Computed values

revTPSS gives trigonal LaLuY2O6 (P3m1, no. 156) (remark: doubtful: it includes the strain energy of another functional's geometry) a mixing enthalpy with respect to P3m1 LaYO3 and P3m1 LuYO3 of 22.40 meV/atom.